Computed values

When MgSnP2 (I-42d) (temperature: 600, bands: hse06, doping: 21) is calculated with r2SCAN's bands fitted to HSE06's (with spin-orbit coupling), the band gap of the bands used, in HSE06 with spin-orbit coupling, negative for an overlap is 2.14 eV. When Pd2Au2Al (I4/mmm) is calculated with r²SCAN, the magnetic moment is 0.00 μB/atom.